## B4N3P (P3m1)
DFT (PBEsol) results
remark: doubtful: it includes the strain energy of another functional's geometry
energy of formation: -0.8 eV per atom

## tetragonal SnGeO4 (I-4m2), uniaxially strained by -1.2% along [001]
DFT (PBE) results
volume: 13 Å³ per atom

## tausonite (SrTiO3)
DFT (PBE) results
lowest optical phonon at the zone centre (negative if imaginary): -130.9 cm⁻¹
mean electronic relative permittivity: 6.336
observed: electronic permittivity 6.2 (from n squared)

## trigonal CaGaGeH (P3m1), ε_biax = +1% in the (0001) plane
DFT-LDA results
energy relative to the unstrained cell: 1.913 meV/atom
mean in-plane stress, positive in tension: 1.826 GPa